Simulation summary

[DFT-r2SCAN] SrS3 in P-421m: volume per atom = 23 Å3/atom
[CHGNet 0.3.0 (machine-learned potential)] Pt2Te in P63/mmc, +4.5% axial strain in the [1-100] direction: volume per atom = 20 Å3/atom